Formula & Space group & Method & Result & measured \\
\hline
orthorhombic K$_{2}$Cu$_{2}$TiTe$_{4}$ & #21 & r2SCAN+rVV10 shifted to the HSE06 gap & n (E ∥ a, λ = 589 nm) 3.50; refractive index at 589 nm for light polarized along b 3.65; refractive index at 589 nm for light polarized along c 3.67 & - \\
rhombohedral Mg$_{3}$Sn(CO$_{3}$)$_{4}$ & #155 & r2SCAN shifted to the HSE06 gap & ordinary index n$_{o}$ at 589 nm (E ⊥ c) 1.87; refractive index at 589 nm for light polarized along c 1.66 & - \\
monoclinic Li$_{3}$PbF$_{7}$ & #8 & r2SCAN shifted to the HSE06 gap & real part of the refractive index at 589 nm with the electric field 8° off the a axis 1.52; refractive index at 589 nm for light polarized along b 1.54; refractive index at 589 nm nearly normal to the ab plane 1.56 & - \\
monoclinic Tl$_{2}$CeBr$_{2}$Cl$_{4}$ & #12 & r2SCAN+rVV10 shifted to the HSE06 gap & refractive index at 589 nm for light polarized along b 2.10; 589 nm refractive index for polarization 5° off the c-axis 2.13; 589 nm index of refraction with vibration direction approximately normal to (100) 2.18 & - \\
triclinic C$_{16}$H$_{20}$ClNO$_{2}$ & #2 & r2SCAN+rVV10 shifted to the HSE06 gap & 589 nm refractive index for polarization 42° off the c-axis 1.60; refractive index for 589 nm light polarised at an angle of 29° to the b-axis 1.77; real part of the refractive index at 589 nm with the electric field 36° off the a axis 1.84 & - \\
MnCrCl6 & C2 & r2SCAN+U+rVV10 shifted to the HSE06 gap & 589 nm refractive index for polarization 46° off the c-axis 2.29; refractive index at 589 nm for light polarized along b 2.37; real part of the refractive index at 589 nm with the electric field 30° off the a axis 2.73 & - \\
monoclinic Cu(IO$_{3}$)$_{2}$ & #11 & r2SCAN+rVV10 shifted to the HSE06 gap & 589 nm refractive index for polarization 28° off the c-axis 1.99; real part of the refractive index at 589 nm with the electric field 26° off the a axis 2.06; refractive index at 589 nm for light polarized along b 2.18 & Cu(IO3)2 (α, P21): refractive index 2 (single crystal, at 589 nm, greatest principal value) \\
monoclinic FeSn$_{2}$(BO$_{3}$)$_{2}$ & #12 & r2SCAN+U+rVV10 shifted to the HSE06 gap & real part of the refractive index at 589 nm with the electric field 36° off the a axis 2.16; 589 nm refractive index for polarization 43° off the c-axis 2.23; refractive index at 589 nm for light polarized along b 2.62 & - \\